Fe$_{3}$SO$_{6}$ in R3, at 15 GPa by r²SCAN → volume change -16.10 %
Sc$_{2}$PbTe$_{4}$ in Pnma by r²SCAN → calculated direct band gap 1.039 eV